DFT results

DFT-r2SCAN run on BaCu2O2 [I41/amd, tetragonal], O self-interstitial finished: binding energy of one added O atom = 0.64 eV, volume that one added O atom takes up = 4.6 Å³, change of the cell's net moment with one O atom added = 0.00 μB, size of the change of volume on adding one O atom = 4.6 Å³
DFT-r2SCAN run on Cu2InLuO4 [Pnnm, orthorhombic], O self-interstitial finished: binding energy of one added O atom = 0.97 eV, volume that one added O atom takes up = 1.7 Å³, change of the cell's net moment with one O atom added = 2 μB, size of the change of volume on adding one O atom = 1.7 Å³
DFT-r2SCAN run on rhombohedral KNbO3, O self-interstitial finished: binding energy of one added O atom = -1.51 eV, volume that one added O atom takes up = 11.4 Å³, change of the cell's net moment with one O atom added = 0.00 μB
DFT-r2SCAN run on 2H-CuO2Sc, O self-interstitial finished: binding energy of one added O atom = 0.61 eV, volume that one added O atom takes up = 0.6 Å³, change of the cell's net moment with one O atom added = 2 μB, size of the change of volume on adding one O atom = 0.6 Å³
DFT-r2SCAN run on Ba6Nb2O11 [Cm, monoclinic], O self-interstitial finished: binding energy of one added O atom = 0.22 eV, volume that one added O atom takes up = 18.2 Å³, change of the cell's net moment with one O atom added = 0.00 μB
DFT-r2SCAN run on Hf8Ni9Sn8 [P-4m2, tetragonal], O interstitial defect finished: binding energy of one added O atom = 2.29 eV, volume that one added O atom takes up = 9.3 Å³, change of the cell's net moment with one O atom added = 0.00 μB
DFT-r2SCAN run on Hf15NbNi16Sn16 [I-43m, cubic], O interstitial defect finished: binding energy of one added O atom = 1.43 eV, volume that one added O atom takes up = 11.6 Å³, change of the cell's net moment with one O atom added = 0.00 μB
DFT-r2SCAN run on Ba3Gd4O9 [R3, rhombohedral], O self-interstitial finished: binding energy of one added O atom = 0.15 eV, volume that one added O atom takes up = 7.0 Å³, change of the cell's net moment with one O atom added = 0.00 μB